Simulation summary

Calculations on Ba3Ge4Se (I4/mcm) with r2SCAN yield a volumetric mass density of 5.16 g/cc, a formation energy ΔE_cp relative to the most competing phases of -19 meV per atom and a cohesive energy of 4.11 eV/atom.
Calculations on GeAs₂O₇ (Pa-3) with r2SCAN yield a volumetric mass density of 4.25 g/cc, a formation energy ΔE_cp relative to the most competing phases of 80 meV per atom and a cohesive energy of 4.24 eV/atom.
Calculations on ordered LiCuHg₀.₅Zn₀.₅SnS₄ (P-4) with r2SCAN yield a volumetric mass density of 4.38 g/cc, a formation energy ΔE_cp relative to the most competing phases of 10 meV per atom and a cohesive energy of 3.40 eV/atom.
With r2SCAN, we obtain for ilmenite MgSnO₃ a volumetric mass density of 5.62 g/cc, a formation energy ΔE_cp relative to the most competing phases of 9 meV per atom and a cohesive energy of 5.01 eV/atom.
Calculations on Rb₂LiScH₆ (Fm-3m) with r2SCAN yield a volumetric mass density of 2.50 g/cc and a cohesive energy of 2.49 eV/atom.
Calculations on α-GeSe with r²SCAN+D4 yield a volumetric mass density of 5.25 g/cc and a formation energy ΔE_cp relative to the most competing phases of 18 meV per atom. Measurements on it find a density of 5.52 g/cm³ (orthorhombic).
With r2SCAN, we obtain for Ir3Ga (P63/mmc) a volumetric mass density of 18.85 g/cc, a formation energy ΔE_cp relative to the most competing phases of 163 meV per atom, a cohesive energy of 6.11 eV/atom and a D(E_F) of 0.64 per eV per atom.
Calculations on W3NiGa2C (Fd-3m) with PBEsol yield a volumetric mass density of 14.33 g/cc, a formation energy ΔE_cp relative to the most competing phases of 80 meV per atom and a D(E_F) of 0.53 per eV per atom.
Calculations on Cs₃Ca₈Ni₈Ru₁₆Si₈P₁₆ (Immm) with r2SCAN yield a volumetric mass density of 5.40 g/cc, a formation energy ΔE_cp relative to the most competing phases of 43 meV per atom, a cohesive energy of 5.02 eV/atom and a D(E_F) of 0.38 per eV per atom.
With r2SCAN, we obtain for KZnSiO₂(BO₃) (P2₁2₁2₁) a volumetric mass density of 2.85 g/cc, a formation energy ΔE_cp relative to the most competing phases of 62 meV per atom and a cohesive energy of 5.48 eV/atom.
With r²SCAN+U, we obtain for Ti₁₃W₂O₃₂ (Pmm2) a volumetric mass density of 4.91 g/cc and a formation energy ΔE_cp relative to the most competing phases of 47 meV per atom.
With r2SCAN, we obtain for K₃LaF₆ (P2₁/c) a volumetric mass density of 3.11 g/cc, a formation energy ΔE_cp relative to the most competing phases of 64 meV per atom and a cohesive energy of 4.70 eV/atom.
Calculations on RbW5ReAsTe7 (P1) with r2SCAN yield a volumetric mass density of 9.04 g/cc, a formation energy ΔE_cp relative to the most competing phases of 102 meV per atom, a cohesive energy of 4.62 eV/atom and a D(E_F) of 0.37 per eV per atom.
With r2SCAN, we obtain for BaThCuZnSi2 (P21/m) a volumetric mass density of 6.60 g/cc, a formation energy ΔE_cp relative to the most competing phases of 23 meV per atom, a cohesive energy of 4.34 eV/atom and a D(E_F) of 0.55 per eV per atom.
Calculations on Zr₅Ge₂Bi₂ (Cmce) with r2SCAN yield a volumetric mass density of 8.49 g/cc, a formation energy ΔE_cp relative to the most competing phases of -5 meV per atom, a cohesive energy of 5.25 eV/atom and a D(E_F) of 0.61 per eV per atom.
With r²SCAN+rVV10, we obtain for Se2O5 (P21/c) a volumetric mass density of 3.72 g/cc, a formation energy ΔE_cp relative to the most competing phases of 80 meV per atom and a cohesive energy of 3.38 eV/atom.
Calculations on GaSn4Bi (R-3m) (no spin) with r2SCAN yield a volumetric mass density of 6.18 g/cc and a D(E_F) of 0.38 per eV per atom.
Calculations on Mn₂Co₃Al (Cmmm) with r2SCAN yield a volumetric mass density of 7.63 g/cc, a formation energy ΔE_cp relative to the most competing phases of 35 meV per atom, a cohesive energy of 4.30 eV/atom and a D(E_F) of 0.36 per eV per atom.
With SCAN, we obtain for BeThN2 (P21/m) a volumetric mass density of 8.87 g/cc. Measurements on BeThN2 (hexagonal) find a density of 9.464 g/cm³ (X-ray density).
Calculations on Ta₇WGe₁₆ (P222) with r2SCAN yield a volumetric mass density of 11.18 g/cc, a formation energy ΔE_cp relative to the most competing phases of 106 meV per atom and a D(E_F) of 0.31 per eV per atom.
Calculations on TaW2MoTcO15 (P-1) with r2SCAN yield a volumetric mass density of 5.67 g/cc, a formation energy ΔE_cp relative to the most competing phases of 10 meV per atom and a cohesive energy of 6.10 eV/atom.
Calculations on Mg₁₀Ni₃O₁₆ (C2/m) with r²SCAN+U yield a volumetric mass density of 3.94 g/cc and a formation energy ΔE_cp relative to the most competing phases of 12 meV per atom.
Calculations on ZnSe (P3) with r²SCAN+rVV10 yield a volumetric mass density of 5.20 g/cc, a formation energy ΔE_cp relative to the most competing phases of 33 meV per atom and a cohesive energy of 2.99 eV/atom. Experimentally, ZnSe (F-43m) has a density of 5.263 g/cm³. Experimentally, ZnSe (phase not stated) has a cohesive energy of 125 kcal/mol (four-coordinate structure).
Calculations on KTi5As6 (R-3m) with r2SCAN yield a volumetric mass density of 5.18 g/cc, a formation energy ΔE_cp relative to the most competing phases of 45 meV per atom, a cohesive energy of 4.39 eV/atom and a D(E_F) of 0.63 per eV per atom.
With r2SCAN, we obtain for Ca₂Bi₂O₇ (Imma) a volumetric mass density of 6.52 g/cc, a formation energy ΔE_cp relative to the most competing phases of -19 meV per atom and a cohesive energy of 4.46 eV/atom.
Calculations on V₈O₆(OH)₁₀S (P-1) with r2SCAN yield a volumetric mass density of 3.54 g/cc and a cohesive energy of 5.01 eV/atom.
Calculations on BaLa₈ (C2/m) with r²SCAN+rVV10 yield a volumetric mass density of 5.95 g/cc, a formation energy ΔE_cp relative to the most competing phases of 36 meV per atom, a cohesive energy of 3.99 eV/atom and a D(E_F) of 1.11 per eV per atom.
Calculations on Be₃B₇N₇Te₃ (P-3) with r2SCAN yield a volumetric mass density of 3.52 g/cc, a formation energy ΔE_cp relative to the most competing phases of 38 meV per atom and a cohesive energy of 5.82 eV/atom.
With r2SCAN, we obtain for NaRhSn (Pnma) a volumetric mass density of 6.51 g/cc, a formation energy ΔE_cp relative to the most competing phases of 57 meV per atom, a cohesive energy of 3.62 eV/atom and a D(E_F) of 0.39 per eV per atom.
Calculations on rock-salt SrTe with r²SCAN+rVV10 yield a volumetric mass density of 4.83 g/cc, a formation energy ΔE_cp relative to the most competing phases of -338 meV per atom and a cohesive energy of 4.26 eV/atom. As measured, it has a density of 4.83 g/cm³ (rock-salt) and a cohesive energy of 660 kJ/mol (heats of formation).
Calculations on CsNaBiS₂ (Pc) with r²SCAN+rVV10 yield a volumetric mass density of 4.36 g/cc, a formation energy ΔE_cp relative to the most competing phases of 78 meV per atom and a cohesive energy of 3.08 eV/atom.
Calculations on KSr₂Ni₂Ir₄Ge₂Si₂As₂ (I4/mmm) with r2SCAN yield a volumetric mass density of 8.38 g/cc, a formation energy ΔE_cp relative to the most competing phases of 57 meV per atom, a cohesive energy of 5.01 eV/atom and a D(E_F) of 0.37 per eV per atom.